Computed values

Within rev-vdW-DF2, the band of the skeletal bend at CH bonded to two C and Hf (mixed with the bend of CH bonded to two C and Hf; skeletal bend at Hf bonded to five C, two N and O; the higher in wavenumber of 2 such; 2 modes per cell) at the reacting site after the step O-H* + HfCp(NMe2)3 → O-Hf(C5H5)(NMe2)2* + HNMe2 on OH-terminated α-cristobalite SiO$_2$(101) with 4.9 single Si-OH groups per nm² (1.6 nm² cell) (remark: such values missed their lab check in r2SCAN+rVV10; the product may have lower forms) is found to have an intensity-weighted harmonic frequency ΣI_iω_i/ΣI_i of 836 cm^-1.
Within rev-vdW-DF2, the band of the Si-H stretch of SiH bonded to three Si (2 modes per cell) at the reacting site before the step Si-H* + HfI4 → Si-HfI3* + HI on Si(100)-(2×1), with one H on each dimer atom (1.2 nm² cell) is found to have an intensity-weighted harmonic frequency ΣI_iω_i/ΣI_i of 2081 cm^-1.
The band of the symmetric N-H stretch of NH2 bonded to Si (2 modes per cell) at the reacting site after the step N-MoF5* + NH3 → N-MoF4(NH2)* + HF (earlier: MoF6 binds at N-H and loses F as HF; one surface proton had also moved) on β-Si$_3$N$_4$(0001) with 6.0 NH$_2$/nm² and 6.0 NH/nm² (1.5 nm² cell) was studied in r²SCAN+rVV10 (remark: such values missed their lab check in r2SCAN+rVV10; the product may have lower forms), where its intensity-weighted harmonic frequency ΣI_iω_i/ΣI_i equals 3501 cm^-1, its band position with Morse anharmonic correction equals 3343 cm^-1 and its vibrational wavenumber in the harmonic approximation with hydrogen exchanged for deuterium equals 2531 cm^-1.
Within HSE06 at r²SCAN's lattice, the H$_{\mathrm{i}}$-Hf$_{\mathrm{Al}}$ associate in alpha-aluminum(III) oxide [#167] (charge -2, C1 symmetry, local vibrational mode: the 3rd highest of 3, a bend or wag of H across its bonds to Al and Hf) is found to have a harm. freq. of 1111 cm^-1.
The band of the symmetric N-H stretch of NH2 bonded to two Hf (4 modes per cell) on aminated monoclinic HfO2(001), with 3.8 bridging NH2 and 3.8 bridging OH per nm² (1.1 nm² cell) was studied in DFT (PBEsol) (remark: such values missed their lab check in r2SCAN+rVV10), where its intensity-weighted harmonic frequency ΣI_iω_i/ΣI_i equals 3396 cm^-1.
Within DFT (PBEsol), the band of the torsion of OH2 bonded to Zn (mixed with the bend of OH bonded to Zn; 4 modes per cell) on hydroxylated wurtzite ZnO(10-10), with 3.0 terminal OH, 3.0 bridging OH and 3.0 H2O per nm² (1.3 nm² cell) (remark: such values missed their lab check in r2SCAN+rVV10) is found to have an intensity-weighted harmonic frequency ΣI_iω_i/ΣI_i of 845 cm^-1.